[BEEF-vdW] Y4Al2O9 (YAM) (space group P2_1/c), compare: mixture: DFT formation energy E_form (BEEF-vdW) = -3.457 eV/atom, Bayesian error estimate for the energy of formation (BEEF-vdW) = 0.352 eV/atom, ensemble uncertainty of the reaction energy for formation from the competing phases = 28 meV atom⁻¹, proportion of ensemble members predicting it to be more stable than the competing-phase mixture = 66 %
[DFT (PBEsol)] Pb16CrTi15O48 (space group Fm-3m): volume per atom = 12.0 Å³ per atom
[r2SCAN meta-GGA] Fe2CoGa4 (space group C2/m): maximum local moment m_max = 2.43 μB, magnetisation μ0M = 0.00 T, magnitude of the spin polarization at the Fermi level = 0.00 %
[r2SCAN+rVV10] Mg2ZnS3 (space group Cc), (010) surface, atoms: as cut, against: GaAs: ionization energy (IE) calculated with a semilocal XC functional = 5.83 eV, semi-local DFT electron affinity (EA) = 2.24 eV
[HSE06 hybrid DFT] Cd2Ge2AsP3 (space group C2): calculated minimum direct band gap = 1.43 eV, calculated band gap including spin-orbit coupling = 1.41 eV
[r2SCAN meta-GGA] Ca4MgAu (space group F-43m): G = 12 GPa, Young's modulus E = 31 GPa
[r2SCAN meta-GGA] Na2BiO3 (space group C2/c): volume per atom = 13.3 Å³ per atom
[r2SCAN meta-GGA] VCu2 (space group I4/mmm): net magnetic moment μ = 0.00 μ_B/atom